DFT results

InGa$_2$Al$_2$N$_5$ in Cm, monoclinic, under uniaxial strain of +1.6% in the [001] direction by PBEsol (remark: doubtful) => m$_h$* (harmonic average over directions) 0.927 mₑ